First-principles data

| Crystal | Symmetry | Method | Crystallographic density Dx [g cm⁻³] | Average distance from each atom to its closest neighbor [Å] | a-axis lattice constant [Å] | Mean distance d_avg of the 4 nearest atoms from the Mn site [Å] |
|---|---|---|---|---|---|---|
| cubic Mg1 Mn1 Sc4 Se8 | F-43m, #216 | PBEsol | 4.415 | 2.559 | 11.03 | 2.488 |